crystal, space group, system, method, remark, result
In2CaSiO6, "Cc, no. 9", at 4 GPa, DFT-PBEsol, doubtful, harmonic mean of the directional hole effective masses 2.271 mₑ
Al3ScS4F4, "P3m1, no. 156", on the lattice of Al3GaS4F4, r²SCAN+rVV10, doubtful, harmonic mean of the directional hole effective masses 2.962 mₑ
ZnCu2SiSSe3, "Cc, no. 9", -, DFT-r2SCAN, -, harmonic mean of the directional hole effective masses 0.427 mₑ; relative energy taking the Cm atomic ordering with 67% unlike-species pairs as zero 3.057 meV atom⁻¹
MgTlSbBr6, "P-31c, no. 163", -, SCAN+rVV10, -, harmonic mean of the directional hole effective masses 0.889 mₑ; ΔE vs. P312 order 0.027 meV atom⁻¹